crystal & case & method & remark & result \\
\hline
amorphous SiO$_2$ with 4.1×10¹⁴ OH/cm² & reaction Mo(MeCp)(CO)2(NO) → Mo(MeCp)(CO)(NO)* + CO (Mo(MeCp)(CO)2(NO) = dicarbonyl(methylcyclopentadienyl)(nitrosyl)molybdenum) at a full inhibitor layer of acetic acid (bound by AcOH + OH* → C2H3O2* + H2O; 3.4 per nm²), less one molecule per cell,, cell footprint 1.45 nm² & r2SCAN+rVV10 & an unconfirmed saddle; one patch of a glass that a learned potential made; the slab has a lower form & d(Mo–O) of the reacting pair at the TS 2.68 Å; d(Mo–C) of the reacting pair at the TS 2.72 Å \\
clean tungsten (110) surface & tetrakis(dimethylamido)hafnium adsorbed on a full inhibitor layer of FC6H4NH2 (bound by FC6H4NH2 → C6H5NF* + ½ H2; 2.7 per nm²), less one molecule per cell,, cell footprint 1.48 nm² & optB88-vdW//r2SCAN+rVV10 & not checked against measurements & non-dissociative adsorption energy (negative if bound) -1.20 eV \\
amorphous Al$_2$O$_3$ with a surface F density of 7.2 nm⁻² & reaction F* + HfCl4 → Cl* + HfFCl3 at a full inhibitor layer of aniline (bound by aniline → aniline*; 0.9 per nm²), cell footprint 1.11 nm² & rev-vdW-DF2//r2SCAN+rVV10 & not checked against measurements; one patch of a glass that a learned potential made; the slab has a lower form & E$_{TS}$ relative to the separated reactants -0.87 eV; E$_{TS}$ − E$_{IS}$, with the adsorbed state as initial state (IS) 0.23 eV; transition-state energy difference between the inhibited and uninhibited surfaces (inhibited − uninhibited, each at its best site) -0.36 eV; overall energy change of reaction from isolated reactants to isolated products 0.01 eV \\
clean copper (111) surface & reaction RuO4 → RuO3* + O* at a full inhibitor layer of butyltrihydroxysilane (bound by Si(nBu)(OH)3 → SiC4H11O3* + ½ H2; 5.4 per nm²), less one molecule per cell,, 10 Pa gas pressure, 1.48 nm² cell & transition-state theory on rev-vdW-DF2//r2SCAN+rVV10 & not checked against measurements; from a constrained structure, not a true saddle; the inhibitors move aside, over an unknown barrier; the rate leaves out the wait in a deeper state, so may be far too fast; the reference layer relaxed to a lower form; the top may be a constrained point on the way into the layer; with estimated vibrations & base-10 logarithm of the per-site net rate in s⁻¹ at 150 °C, assuming no competing reactions -2.1; base-10 logarithm of the per-site net rate in s⁻¹ at 250 °C, assuming no competing reactions -4.0; base-10 logarithm of the per-site net rate in s⁻¹ at 350 °C, assuming no competing reactions -5.3 \\
bare NiSi(010), in the setting Pnma, whose b is the shortest axis versus amorphous Si3N4 with 4.3 NH2 and 4.3 NH per nm² & initial uptake of MoF6 with no inhibitor, p$_{precursor}$ = 10 Pa & transition-state theory on r2SCAN+rVV10 (no better than guessing on published processes) & this method missed its lab check on sticking probabilities; first steps on ideal surfaces, not a film's selectivity; one patch of a glass that a learned potential made; the slab has a lower form; this approach missed its lab check on selectivity; uptake on NiSi(010) may be too high & log₁₀(r(NiSi(010))/r(Si$_3$N$_4$)), T = 250 °C 0.2; log₁₀(r(NiSi(010))/r(Si$_3$N$_4$)), T = 400 °C 1.0; log₁₀(r(NiSi(010))/r(Si$_3$N$_4$)), T = 550 °C 1.7 \\
pristine C54-TiSi$_2$(001) & reaction [C6H6N]* + MoCl5 → Cl* + [C6H6N]MoCl4 at a full inhibitor layer of aniline (bound by aniline → C6H6N* + H*; 4.5 per nm²), 10 Pa gas pressure, 1.57 nm² cell & transition-state theory on rev-vdW-DF2//r2SCAN+rVV10 & not checked against measurements; from a constrained structure, not a true saddle; the adsorbed precursor is ionized, so this holds only at about one per cell; the slab has a lower form; with estimated vibrations & base-10 logarithm of the per-site net rate in s⁻¹ at 250 °C, assuming no competing reactions -15.3; base-10 logarithm of the per-site net rate in s⁻¹ at 400 °C, assuming no competing reactions -12.4; base-10 logarithm of the per-site net rate in s⁻¹ at 550 °C, assuming no competing reactions -10.6 \\
amorphous HfO$_2$ with 6.7×10¹⁴ OH/cm² & reaction Hf(NMe2)4 → HfC8H24N4(H)* (in which the surface's O-H bond parts, with what it took from the surface in brackets; Hf(NMe2)4 = tetrakis(dimethylamido)hafnium) at a full inhibitor layer of (dimethylamino)dimethyl(3,3,3-trifluoropropyl)silane (bound by SiMe2(C2H4CF3)(NMe2) + H* → SiC5H10F3* + C2H7N; 1.7 per nm²), 10 Pa gas pressure, 1.19 nm² cell & transition-state theory on ωB97M-V//r2SCAN+rVV10 & not checked against measurements; one patch of a glass that a learned potential made; with estimated vibrations & decadic logarithm of the rate coefficient in s⁻¹ for reaction out of the adsorbed state at 250 °C 2.5 \\
0.25 ML O(hcp)/Ru(0001) in the (2×2) phase & reaction HfCl4 → HfCl3* + Cl* at a full inhibitor layer of aniline (bound by aniline → C6H6N* + ½ H2; 4.0 per nm²), less one molecule per cell,, cell footprint 1.76 nm² & r2SCAN+rVV10 & not checked against measurements & reaction energy with the products still adsorbed, referenced to the separated reactants -2.72 eV \\